{"compound": "silicon-I", "system": "substitutional scandium, charge 0, spin 1/2, about Cs symmetry, nucleus: Si with 3 Si at 2.32 Å and 1 Sc at 2.67 Å, with the most spin", "method": "HSE06", "remark": "sensitive to the k-mesh; rough, as it's sensitive to the k-mesh; the isotropic part lacks core polarization", "smallest-magnitude principal value of the ²⁹Si hyperfine tensor [MHz]": -28.7, "median-magnitude eigenvalue of A(²⁹Si) [MHz]": -28.7, "silicon-29 hyperfine interaction along the principal axis of strongest coupling [MHz]": -178}
{"compound": "4H-silicon carbide", "space_group": "P63mc", "system": "carbon divacancy, 4H polytype, charge -1, spin 1/2, on the quasi-cubic site of C and the quasi-cubic site of C, about C1 symmetry, nucleus: Si with 3 C at 1.88 to 1.89 Å, with the most spin", "method": "HSE06", "remark": "the isotropic part lacks core polarization", "smallest-magnitude principal value of the ²⁹Si hyperfine tensor [MHz]": -369, "median-magnitude eigenvalue of A(²⁹Si) [MHz]": -370, "silicon-29 hyperfine interaction along the principal axis of strongest coupling [MHz]": -507}